## BaAu (Pm-3m)
GGA-PBE results
crystallographic density Dx: 8.55 g/cc
energy relative to competing phases: 33 meV/atom
cohesive energy per atom: 3.18 eV per atom
D(EF): 0.86 per eV per atom

## Y3Ta2Si3 (No. 193)
r²SCAN results
remark: the magnetic order is undecided
largest local moment: 0.03 μB
magnetisation μ0M: 0.03 T
magnitude of the spin polarisation P at the Fermi energy: 17 %

## NiS2 (C2/c)
r²SCAN+rVV10 results
magnetic moment: 0.00 μB/atom

## NaLaTe2 (No. 166)
HSE results
calculated VBM–CBM gap: 2.02 eV

## DyPdAuSi2 (No. 119), (112) surface
r²SCAN results
surface energy σ: 1.30 J m-2

## Cs2CdSiO4 (I-4)
r²SCAN results
formation enthalpy: -2.17 eV per atom

## PtSi53 (No. 160)
r²SCAN results
mean atomic volume: 20.1 Å³/atom

## SrAl2O4 (No. 62)
r²SCAN results
electronic dielectric permittivity εel (r2SCAN meta-GGA): 3.41

## LaCoSi (No. 129), spin-paired calculation
GGA-PBE results
formation enthalpy: -0.68 eV per atom

## Cs3MgCl5 (No. 140)
DD-RSH-CAM with spin-orbit coupling results
calculated DD-RSH-CAM minimum direct gap minus fundamental gap: 0.00 eV

## KAgO (No. 139)
r²SCAN results
crystallographic density Dx: 4.11 g/cc
energy relative to competing phases: -58 meV/atom
cohesive energy per atom: 3.07 eV per atom
experiment: KAgO (tetragonal, I-4): density 4.01 g/cm³ (directly measured density)

## KSi2H (P3m1)
HSE results
calculated VBM–CBM gap: 2.36 eV